compound  space group  system  method  remark  surface energy [J/m2]
La3Pt2CuIn3  P-62m  (10-10) surface, 20.0 Å film  AM05  doubtful: it includes the strain energy of another functional's geometry  1.32
Ti3AuAl2 intermetallic  Cmmm  (100) surface, 5.8 Å thick film  DFT-PBEsol  -  1.92
Co2Sb3 (cobalt antimonide)  R-3c  (10-11) surface, 7.9 Å thick film  PET-OMat-S (machine-learned potential)  -  0.98
Sc2CrC2  C2/m  (001) surface, 11.0 Å film  DFT-HSE06  doubtful: it includes the strain energy of another functional's geometry  2.16
Ca4PdAg intermetallic  P4/mcc  (101) surface, 9.5 Å thick film  HISS  doubtful: it includes the strain energy of another functional's geometry  0.53
Ag6Al intermetallic  R-3  (0001) surface, 9.3 Å thick film  HISS  doubtful: it includes the strain energy of another functional's geometry  0.89
MgZnSi2O6  C2/c  (001) surface, 9.9 Å film  DFT-PBEsol  -  1.25
Cu3Si (copper silicide)  Pm-3m  (111) surface, 4.2 Å thick film  HSE03  doubtful: it includes the strain energy of another functional's geometry  1.00
InHf4C2Sb (11-20)  P-6m2  5.0 Å thick film  DFT-PBEsol  -  2.19
ZrVGe  I4/mmm  (001) surface, 14.4 Å film  mBEEF  doubtful: it includes the strain energy of another functional's geometry  1.61
Co2SrPAs (100)  I4mm  3.8 Å thick film  PBEsol+SOC  -  1.31
InGaTe3 (indium gallium telluride)  P21/c  (010) surface, 8.1 Å thick film  MS2  doubtful: it includes the strain energy of another functional's geometry  0.15
Sr2CaGa2Ge2  Immm  (010) surface, 9.2 Å film  optB88-vdW  doubtful: it includes the strain energy of another functional's geometry  0.96
Rb2KAs  P63/mmc  (0001) surface, 10.7 Å film  rMS-RPBEl  doubtful: it includes the strain energy of another functional's geometry  0.09
TiRuP (titanium ruthenium phosphide)  P-62m  (10-10) surface, 21.5 Å thick film  DFT (LDA)  doubtful: it includes the strain energy of another functional's geometry  2.77
Ba2GeBi2 (010)  C2/m  6.9 Å thick film  DFT-PBEsol  -  0.54
Ti4NbGa3  I4/mmm  (100) surface, 10.9 Å film  optB88-vdW  doubtful: it includes the strain energy of another functional's geometry  1.92
RhPd8 intermetallic  I4/mmm  (110) surface, 11.6 Å thick film  r2SCAN+SOC  doubtful: it includes the strain energy of another functional's geometry  1.73
BiRhO3  Pnma  (001) surface, 5.3 Å film  DFT-r2SCAN  -  0.93
CoPdNi3  Cm  (010) surface, 3.8 Å film  DFT-r2SCAN  -  2.15
SrAl intermetallic  R-3m  (11-20) surface, 4.5 Å thick film  DFT-r2SCAN  -  0.69
GdCuO3 (gadolinium copper oxide)  Pnma  (100) surface, 12.5 Å thick film  MACE-MPA-0 (machine-learned potential)  -  0.97
VRh intermetallic  P4/mmm  (101) surface, 8.7 Å thick film  DFT-PBEsol  -  2.62
SrIr2As2 (strontium iridium arsenide)  I4/mmm  (100) surface, 8.1 Å thick film  DFT-HSE06  doubtful: it includes the strain energy of another functional's geometry  0.87
In3Te (indium telluride)  R-3m  (11-20) surface, 4.1 Å thick film  TM  doubtful: it includes the strain energy of another functional's geometry  0.48
LaIr intermetallic  P63/mmc  (10-10) surface, 3.8 Å thick film  DFT-r2SCAN  -  1.12
WRh2Cu intermetallic  I4/mmm  (100) surface, 9.6 Å thick film  DFT-r2SCAN  -  2.84
BaAuNiSn2 intermetallic  P4/nmm  (100) surface, 4.7 Å thick film  DFT-r2SCAN  -  0.67
full-Heusler SnNi2Nb (110)  -  8.7 Å thick film  r2SCAN+rVV10  -  1.71
NbPdZn2 intermetallic  P4/mmm  (110) surface, 6.1 Å thick film  PET-MAD-S 1.6 (machine-learned potential)  -  1.73
MgRuCoGe (magnesium ruthenium cobalt germanide)  F-43m  (110) surface, 14.6 Å thick film  r2SCAN+rVV10  -  1.99
Fe3Ga2 intermetallic  R-3m  (10-11) surface, 16.7 Å thick film  DFT-PBEsol  -  1.93